First-principles data

Crystal & Space group & Case & Functional & DOS within ~0.4 eV of EF [states/eV per atom] \\
\hline
Au5Ag & P4/mmm & neutral Au vacancy (site 3 of 3), 24-atom cell & r2SCAN+SOC & 0.298 \\
Ba5 Li1 Nb4 O15 & R-3m, No. 166 & neutral O vacancy (VO) (site 3 of 3), supercell size: 25 atoms & r2SCAN+rVV10 & 0.212 \\
HfCo5 & F-43m & neutral Co vacancy (16-fold site), 24-atom cell & HSE06 & 0.333 \\
In2 Ni1 Te4 & I-4, No. 82 & Cu at the Ni position (CuNi), 1/5 substitution & r2SCAN+rVV10 & 0.679 \\